Calculated properties

Compound & Space group & Case & Method & Remark & Result \\
\hline
amorphous In-Ga-Zn oxide (In:Ga:Zn = 3:1:1) & - & Ga atom (bonded to 5 O at 1.87 to 2.00 Å), defect-free, quenched sample 6 & r2SCAN with semicore states & such values missed their lab check; a learned potential made the glass & NQCC C_Q for Ga-71 6.6 MHz \\
Al3Sc & No. 221 & freestanding 1.3-nm-thick (110)-oriented thin film, 9-atomic-layer slab, Al termination on both surfaces, ordered F overlayer adsorbed on the upper one at a coverage of 4.2 atoms/nm², 300 K, current ∥ [1-10] & RPBE on rescaled r2SCAN geometries & not checked against measurements & ballistic conductance per unit width at E − EF = -0.2 eV 7.62 G₀/nm; ballistic conductance per unit width at E − EF = -0.1 eV 7.80 G₀/nm; ballistic conductance per unit width at E − EF = +0.1 eV 7.36 G₀/nm; ballistic conductance per unit width at E − EF = +0.2 eV 7.51 G₀/nm \\
am-HfO2 with a surface F concentration of 6.7 at./nm² & - & N atom (bonded to 3 H, and to Hf of the surface; donating an H bond to F) of intact adsorbed NH3, adsorbed at an areal density of 0.84/nm² & PBEsol ΔSCF on r2SCAN+rVV10 geometries & not checked against measurements; one small patch, and a learned potential made the glass; the surface is metastable, as it has a lower form; a bond of the surface opens & N 1s BE shift from N with 3 bonded H neighbors in NH3 vapor 0.78 eV \\
BAs & No. 216 & Ge_B at the As core of the 30° Shockley partial dislocation, Burgers vector 1/6⟨112⟩, line along ⟨110⟩, glide plane (111), core structure: glide set, with its core atoms paired along the line, one defect per 13.5 Å of line & r2SCAN & this method missed its lab check in Si; includes the potential of a charged line, which depends on the cell & Eb to the dislocation (Eb > 0 attractive), EF − E_VBM = 0.11 eV 0.50 eV; Eb to the dislocation (Eb > 0 attractive), EF − E_VBM = 0.7 eV 0.90 eV \\
diamond cubic Si & No. 227 & (Se_Si–Au_Si) defect complex, net magnetization 1 μB (q = 0), 0 μB (q = -1) & HISS & such values missed their lab check & E_rel (q = 0, from the q = -1 geometry) 0.16 eV; Huang-Rhys parameter for charge state 0, from the relaxed geometry of charge state -1 9.6; ħΩ (charge 0, 0/-1 configuration coordinate) 17 meV; E_rel (q = -1, from the q = 0 geometry) 0.14 eV; Huang-Rhys parameter for charge state -1, from the relaxed geometry of charge state 0 9.0; ħΩ (charge -1, 0/-1 configuration coordinate) 16 meV \\
single Co adatom on the Cu_0.75Pd_0.25 top layer of Cu(100) & - & - & RPBE & not checked against measurements; the added element's arrangement is assumed & adatom migration barrier for hopping in the most favourable direction 0.568 eV; energy barrier for the exchange mechanism with a surface atom 0.719 eV \\
the reaction O2* → 2 O* on Ru(10-15) precovered with 2.4 Me-amd per nm² & - & 1.69 nm² cell, Me-amd: N,N'-dimethylacetamidinate & harmonic transition-state theory on rev-vdW-DF2 & this method missed its lab check on clean surfaces' barriers; an adsorbed state may be short-lived; it may split as it lands & log10(k1/s⁻¹), forward step, T = 200 °C 13.0; log10(k1/s⁻¹), forward step, T = 300 °C 13.0; log10(k1/s⁻¹), forward step, T = 400 °C 13.0 \\
reactant complex of the gas-phase abstraction NbH3Cp2 + NH2 → NbH2Cp2 + NH3 & - & in the doublet electronic state & ωB97X-D3(BJ) & - & molar entropy at 298 K and 1 bar referenced to the isolated reactants -103.1 J/(mol K); Hirshfeld group charge Q of the atoms originating from the first reactant 0.03 e; Nα − Nβ on the first reactant fragment 0.01 \\
hexagonal La2O3 & - & (O_i–Zr_La) defect complex, charge 0, spin 1/2, about Cs symmetry, nucleus: La with 7 O at 2.37 to 2.71 Å, 2.55 Å from the atom with the most spin, mean of 2 alike & DD-PBE0 on HSE06 geometries & this charge is never the stable one & local spin population from Voronoi analysis -0.002 electrons \\
(101)-oriented alpha-cristobalite SiO2 with a silanol number of 4.9 OH/nm2 (all single silanols) & - & reaction Y-O-H* + SiH3(NiPr2) → Y-O-SiH3* + HNiPr2 (next cycle's ligand exchange; following O-H* + YCp3 → O-Y(C5H5)2* + CpH and then O-Y(C5H5)2* + H2O → O-Y(C5H5)(OH)* + CpH and then O-Y(C5H5)(OH)* + H2O → O-Y(OH)2* + CpH; the grafted Y is bonded to three O and one OH of the surface), cell area 1.63 nm² & r2SCAN+rVV10 & a surface group had already gained or lost an atom, unlike in the equation; the reference surface relaxed to a lower form; the starting fragment isn't quite the equation's & length of the newly formed Si–O bond in the product 1.61 Å \\
amorphous InGaZnO4 generated with a cooling rate of 270 K/ps & - & O atom (of a hydroxyl; neighbours Zn at 2.04 Å (which has 4 O), In at 2.15 Å (5 O), In at 2.28 Å (4 O); H at 1.005 Å; 1.01 Å from the defect) at interstitial H (charge -1; as a hydroxyl; nearest metals In at 2.4 Å, In at 2.6 Å, Zn at 2.6 Å, Zn at 2.8 Å and Ga at 2.9 Å) & r2SCAN & not checked against measurements; a learned potential made the glass; it may ionize in a larger cell; metals trap two of the electrons, and in HSE06 such forms are almost never as stable as charge +1; includes a lasting rearrangement of the glass; without the cell's charged background, about 0.2 eV higher per unit of positive charge; with the core hole its sign may differ & initial-state O 1s core-level shift (CLS) from the mean O binding energy in the defect-free film 0.59 eV; O 1s binding energy shift in the initial-state approximation, relative to the same atom without the defect 1.26 eV \\
interstitial O near the interface of HfO2/SiO2 on Si(110) & - & 1.1 Å into the amorphous SiO2 from interface 1, the upper (110) face of Si against SiO2, bonded to 2 Si at charge 0, bonded to 2 Si at charge -2 & HSE06 & one site in one model; its rebonding leaves an atom further out short of a bond & total spin magnetization in charge state -2 0.00 Bohr magnetons; minimum bond length at the O atom (O–Si bond), charge state -2 1.663 Å; IAO-based partial atomic charge on O at total charge -2 -0.95 e \\
heavily doped AlAs (F-43m) with 3.12% substitution of Al by Cd ([Cd] = 6.8×10²⁰ cm⁻³) & - & periodic dopants in charge state q = 0, undoped lattice parameters from r2SCAN, w/o SOC & LAK on r2SCAN geometries & not checked against measurements & penetration of the Fermi level into the valence band of the impurity-free host with as many holes in a uniform negative background 0.146 eV \\
VN & No. 187 & Li in solid solution, rich limits from the elemental reference phases or the onset of spontaneous vacancy formation, neglecting secondary compound phases & PBEsol on r2SCAN geometries & not checked against measurements; this route is in doubt & equilibrium activation energy for diffusion by the interstitial mechanism, relative to its most stable site (V-rich limit) 3.96 eV; equilibrium activation energy for diffusion by the interstitial mechanism, relative to its most stable site (N-rich limit) 6.72 eV \\
amorphous indium gallium oxide with an atomic In:Ga ratio of 1:2 & - & O atom (neighbours Ga at 1.81 Å (which has 4 O), In at 2.10 Å (6 O), In at 2.11 Å (6 O); 3.83 Å from the defect) at an O vacancy (charge +2; the missing O was bonded to 1 In and 2 Ga; nearest metals Ga at 1.8 Å, Ga at 2.2 Å, In at 2.7 Å, Ga at 3.5 Å and Ga at 3.5 Å) & r2SCAN with a full core hole & such values missed their lab check; a learned potential made the glass; includes a lasting rearrangement of the glass & oxygen K-edge absorption threshold shift ΔE relative to the same atom in the absence of the defect -0.35 eV; shift of the intensity-weighted mean energy of the O K-edge absorption vs. the same atom with the defect absent -0.26 eV \\
reaction Si3H8* → SiH3SiH2SiH2* + H* on Si-terminated PtSi(011) (axes b < a < c) precovered with 5.1 F per nm² & - & supercell area of 1.58 nm² & harmonic transition-state theory on optB88-vdW//rev-vdW-DF2 & the same calculation in rev-vdW-DF2 missed its lab check on clean surfaces' barriers & log10 of the reverse rate constant in s⁻¹ at 300 °C, per site at unit coverages 9.4 \\
gaseous NbF5(thf) & - & name: pentafluoro(tetrahydrofuran)niobium & ωB97M-V//ωB97X-D3(BJ) & not checked against measurements & ionization energy without geometry relaxation 11.20 eV; adiabatic ionization potential (cation consists of loosely bound fragments) 10.08 eV; vertical electron affinity EA_v 0.54 eV; electron affinity (adiabatic) 1.41 eV; vertical detachment energy (VDE) of the anion 2.22 eV \\
Si3H8* ⟶ SiH3SiH2* + SiH3* on Co/Si-terminated CoSi(100) with a Cp areal density of 1.9 per nm² & - & supercell area of 1.56 nm² & rev-vdW-DF2 & - & r‡(Si–Si), breaking bond 3.57 Å; imaginary frequency of the transition state (magnitude, rigid slab) 127 cm^-1; net Bader charge of the adsorbate at the transition state -0.03 e; ZPE(TS) − ZPE(reactant state) -0.03 eV \\
reaction Ti(N(CH3)2)2Cl2* + Si* → Ti(N(CH3)2)2Cl* + SiCl* on Si-terminated C54-TiSi2(111) precovered with 8.8 Si per nm² & - & supercell area of 1.82 nm² & RPBE//rev-vdW-DF2 & the search may have missed a lower arrangement of the layer; the barrier may be too low, as DFT didn't follow the whole path & ETS − EIS, with the reactants adsorbed separately as the initial state 0.69 eV \\
PtAl2 & No. 225 & cubic fluorite, shear plane (110), shear direction [1-10], all other σij = 0 & PBEsol & not checked against measurements; in r2SCAN an instability sets in before the peak; the crystal gives way abruptly & engineering shear strain γm corresponding to the stress maximum 42.9 % \\
SiClI2CH3 + HI → SiClI3 + CH4 (gas-phase protonolysis) & - & - & ωB97M-V//ωB97X-D3(BJ) & - & κ_Eck at 100 °C for the highest-lying TS 1.2; κ_Eck at 200 °C for the highest-lying TS 1.1; κ_Eck at 300 °C for the highest-lying TS 1.1; κ_Eck at 400 °C for the highest-lying TS 1.1 \\
V2N & No. 162 & Cr_V center & RPBE on r2SCAN geometries & - & Cr magnetic moment 0.42 Bohr magnetons \\
4H-SiC & No. 186 & (S_C–C_Si) defect complex, 4H polytype, charge +1, spin 1/2, on the hexagonal site of C and the quasi-cubic site of Si, about Cs symmetry, nucleus: C with 3 C at 1.56 to 1.58 Å, part of the defect and with the most spin & HSE06 & - & smallest-magnitude principal component of the carbon-13 HFC tensor 46.3 MHz; ¹³C hyperfine principal value A2 (intermediate in magnitude) 46.4 MHz; ¹³C hyperfine principal value Azz (largest in magnitude) 226 MHz; core spin-polarisation contribution to the ¹³C Fermi contact term -72.6 MHz \\
amorphous Si3N4 with 4.3 NH2 and 4.3 NH per nm² & - & etch step (*N)SiF3 + HF(g) + HF(g) → *NH + HF(g) + SiF4(g) (HF breaking the last Si-N back bond, with a second HF as the proton's relay; once the site has reacted with 2 HF), at the Si that starts bonded to F at 1.57, F at 1.58, F at 1.59 and N at 1.68 Å, whose 1.68 Å bond breaks, 1.16 nm² cell & r2SCAN+rVV10 & its edge-sharing tetrahedra may be unusually reactive; one patch of a glass that a learned potential made; one site of one small amorphous model; the reference surface relaxed to a lower form; the surface is metastable, as it has a lower form & length of the newly formed N–H bond in the product 1.02 Å \\